compound & symmetry & system & functional & remark & result \\
\hline
WSi$_2$ & No. 139 & hafnium-for-silicon substitution, element-rich limits at μ$_i$ = μ$_i$(pure element) or where a vacancy formation energy reaches zero, other compounds neglected & RPBE on r2SCAN geometries & not checked against measurements; may not be converged with the cell's size & solution energy (W-rich, Hf from bulk Hf) 1.48 eV; solution energy (Si-rich, Hf from bulk Hf) 1.93 eV \\
non-crystalline InGaZnO$_4$ formed by cooling at 270 kelvin per picosecond & - & In atom (neighbours O at 2.06, 2.12, 2.15 and 2.16 Å; nearest metal Zn at 2.82 Å; 2.1 Å from the defect) at an O vacancy with one H 3.0 Å away (charge 0; as H on metal; the missing O was bonded to 1 In, 1 Ga and 1 Zn; the metals nearest to the vacant site are Zn at 1.7 Å, In at 2.1 Å, Ga at 2.5 Å, Zn at 3.2 Å and Zn at 3.5 Å) & r2SCAN & a learned potential made the glass; this form is never the stable one in HSE06 & net s spin on the atom (in its PAW sphere) 0.034 electrons; net p spin on the atom (in its PAW sphere) 0.043 electrons; net d spin on the atom (in its PAW sphere) 0.023 electrons \\
intralayer N interstitial in free-standing monolayer InSe & - & - & rev-vdW-DF2 & such values missed their lab check & transition level above valence band (+1/0) 0.29 eV; transition level below conduction band (+1/0) 1.17 eV; transition level relative to the vacuum level (+1/0) -5.86 eV; transition level above valence band (0/-1) 0.73 eV; transition level below conduction band (0/-1) 0.73 eV; transition level relative to the vacuum level (0/-1) -5.43 eV \\
a-In–Ga–Zn–O with cation ratio In:Ga:Zn = 1:2:1 & - & Ga atom (neighbours O at 1.78, 1.85, 1.86 and 2.10 Å; nearest metal Zn at 2.91 Å; 2.61 Å from the defect) at an O vacancy (charge +2; the missing O was bonded to 1 In, 1 Ga and 1 Zn; nearest metals In at 2.1 Å, Zn at 2.3 Å, Ga at 2.6 Å, Ga at 3.7 Å and Ga at 3.9 Å) & LAK ΔSCF on r2SCAN geometries & not checked against measurements; a learned potential made the glass; without the cell's charged background, about 0.2 eV higher per unit of positive charge & core-level Ga 2p binding-energy shift (relative to its element's mean in the defect-free film) 0.45 eV \\
bixbyite In$_2$O$_3$ & - & beryllium-for-indium substitution, q = +1, S = 1, 6-coordinate In site, mean In–O distance 2.19 Å, near-C1 symmetry & DD-PBE0 on HSE06 geometries & a lower, rearranged state exists & net spin on all the Be atoms -0.01 electrons; net spin on all the In atoms -0.05 electrons; net spin on all the O atoms 2.05 electrons \\
bare Si0.5Ge0.5(100), with buckled dimers (p(2×2)) & - & surface Ge atom (bonded to 2 Ge, and to O of the adsorbate; 0.1 Å above the adsorbate-free surface's top heavy atom) beside reacted H2O2 (split into OH (on Ge and Si) and OH (on Si)), coverage 0.82 per nm² & HSE06 ΔSCF on r2SCAN+rVV10 geometries & one random arrangement of the alloy; a 3p hole stands in for the 3d one; other products may be lower & core-level Ge 3d5/2 binding energy (from the vacuum level of the adsorbate-free surface, calibrated to one measured line) 34.62 eV; core-level Ge 3d5/2 binding-energy shift (relative to the substrate's own line) 0.68 eV \\
Cu3Al & Pmmn & free-standing 1.34 nm thick (001) film, with the a axis shorter than b, 12 atomic layers, both faces Al/Cu-terminated and cut 0.77 Å above the next Cu layer & RPBE on rescaled r2SCAN geometries & - & density of states at the Fermi level 0.281 states/(eV atom) \\
pristine GaN(10$\bar{1}$0) & - & ordered monolayer of the alcohol C10H5F17O (R-OH → RO* + H*, R = 1H,1H,2H,2H-perfluorodecyl, H* on a surface anion) & r2SCAN+rVV10 on rev-vdW-DF2 geometries & not checked against measurements; a small difference, which magnifies errors & reaction energy per added molecule (on going from 2.03 to 2.43 per nm², negative if favourable) -2.8 eV; reaction energy per added molecule (on going from 2.43 to 3.04 per nm², negative if favourable) -3.4 eV \\
monoclinic-phase HfO$_2$($\bar{1}$11) without adsorbates & - & one impact of a neutral 25 eV Ar atom, incidence angle 55° to the normal, impact parameters 1.80 Å (Hf, 1.2 Å below the top) and 1.58 Å (O, 0.4 Å below the top), 0 K, depth zero at the highest host atom, positive inward, negative outward & r2SCAN molecular dynamics & one trajectory, not a mean & kinetic energy of the slab (at 36.8 fs) 0.30 eV; kinetic energy of the slab (at 43.3 fs) 1.11 eV; kinetic energy of the slab (at 63.8 fs) 5.36 eV; kinetic energy of the slab (at 89.1 fs) 6.72 eV; kinetic energy of the slab (at 112.7 fs) 5.75 eV; kinetic energy of the slab (at 147 fs) 6.74 eV \\
additional potassium atom in the amorphous W$_{36}$Si$_{14}$N$_{50}$ matrix & - & seeded in the largest open-volume sites and relaxed, site-averaged & r2SCAN & a learned potential made the glass & Bader charge of K (at rest) 0.77 e; Bader volume of K (at rest) 15.7 Å³; magnetic moment of K (at rest) 0 μB; distance from K to its nearest atom (at rest) 2.46 Å \\
reaction Ru(C2H5)Cp(CO)2* → Ru(cyclo[CCHCHCHCH])(C2H5)(CO)2* + H* on Ru(10-15) precovered with 8.9 O per nm² & - & surface cell area 1.69 nm² & rev-vdW-DF2 & the layer has a lower arrangement that the search missed; the layer rearranges into a higher form than its reference, and a lower one may exist; the search may have missed a lower arrangement of the layer & C-H distance in the transition state (breaking bond) 1.56 Å; magnitude of the transition state's imaginary frequency (rigid slab) 909 cm-1; net Bader charge on the adsorbate in the transition state -0.07 e; zero-point correction to the forward barrier -0.20 eV \\
O on C's site with added H near the interface of nitrided SiO2 on the polar faces of 4H-SiC & - & 3.3 Å into the 4H-SiC from interface 1, the Si face, (0001), of 4H-SiC against nitrided SiO2 & HSE06 & one site in one model; this method missed its lab check & isotropic Si-29 hyperfine coupling of the atom with the most spin (charge state +2) -321.0 MHz \\